When the second transition state in the aqueous cleavage of the B-O bond of B(OH)F-OSi(OH)3 (a cluster model of borosilicate glass) by water (helped by NH3) (3 further explicit waters, etchant at 1 mol/L, associative path; at this point: H transfer) is calculated with ωB97M-V/SMD//B3LYP-D4, the Wiberg bond order (WBO) of the boron–oxygen bond to the leaving group is 0.81, the q_IAO(central B) is 0.96 e and the net atomic charge of the leaving O from IAO population analysis is -0.92 e.
We ran ωB97M-V/SMD//B3LYP-D4 on the second intermediate in the aqueous cleavage of the B-O bond of BF2-OSi(OH)3 (a cluster model of borosilicate glass) by HF2⁻ with NH4⁺ (3 further explicit waters, etchant at 1 mol/L, its parts already together, associative path; at this point: adduct) and found that its Wiberg bond order (WBO) of the boron–oxygen bond to the leaving group is 0.62, its q_IAO(central B) is 1.09 e and its net atomic charge of the leaving O from IAO population analysis is -0.76 e.